Within optPBE-vdW, rhombohedral Al$_2$MgGeO$_6$ [R3] is found to have a volume of 9.4 Å³/atom.

Nb4Al3 [I4/mmm] (-3% biaxial strain in the (001) plane) was studied in PET-OMat-S (machine-learned potential), where its volume equals 17.1 Å³/atom.

hexagonal PdK$_2$ [P6/mmm] was studied in rMS-RPBEl, where its volume equals 33.2 Å³/atom.

Within hybrid DFT (HSE06), orthorhombic Al$_4$NiPtAgRu [Pmmm] is found to have a volume of 13.7 Å³/atom.